DFT results

Task: estimate the r2SCAN meta-GGA result for CaMgP₂O₇ [P-1] (for T = 600 K).
Answer: intragranular κ_lat along the a axis (grain size 100 nm) 1.5 W/m-K, lattice contribution to the thermal conductivity along b within one grain of size 100 nm 1.8 W/m-K and single-grain lattice thermal conductivity κl (c axis, 100 nm grain) 1.4 W/m-K

Q: What does HSE06 with spin–orbit coupling give for AgCd₂GaTe₄ [I-42m]?
A: The Seebeck coefficient at zero doping and T = 600 K is -668 μV K⁻¹ and the Seebeck coefficient at zero doping and T = 900 K is -426 μV K⁻¹.

Task: estimate the r2SCAN with spin–orbit coupling result for marcasite-type FeP₂ [Pnnm] (remark: The undoped crystal's own electrons and holes change the coefficient by 10 μV/K or more up to 10¹⁹ per cm³ at 600 K and up to 10²⁰ at 900 K, and the second set's often at heavier doping and lower temperature too. Those values, of which some even have their sign reversed, hang on the gap, and on giving electrons and holes the same relaxation time. r2SCAN usually makes a gap too narrow. HSE06 gives these bands a gap of 1.54 eV).
Answer: ni at 600 K 9.2e+17 cm⁻³ and ni at 900 K 1.6e+19 cm⁻³

Task: estimate the r2SCAN meta-GGA result for Ca3Al3SbSi2O14 [P321].
Answer: highest lattice vibrational frequency 1053 cm-1, maximum ωLO(Γ) 1053 cm-1, ⟨ωph⟩ 447 cm-1, Debye temperature ΘD based on the mean phonon frequency ⟨ω⟩ 858 K, largest phonon band gap 32 cm-1 and zero-point energy (ZPE) 83.2 meV atom⁻¹